DFT results

vacant N site near the boundary between Si3N4 and GaN(1-100), at a depth of 4.1 Å in amorphous Si3N4 from interface 2, 3-fold coordinated by Si by DFT-r2SCAN (remark: one site in one model; one charge is only metastable; the same calculation in HSE06 missed its lab check) -> ε(+1/0) − E_VBM, GaN 3.25 eV, ε(+1/-1) − E_VBM, GaN 3.24 eV, ε(0/-1) − E_VBM, GaN 3.22 eV